Simulation summary

Calculations on Ca2LaGe4 [Immm, orthorhombic] with r²SCAN yield a shear modulus of 39 GPa and a Young's modulus of 95 GPa.
With r²SCAN, we obtain for Gd2MgIrO6 [P21/c] a density of 8.91 g/cm³, an energy above competing phases of 13 meV/atom and a cohesive energy of 6.13 eV/atom.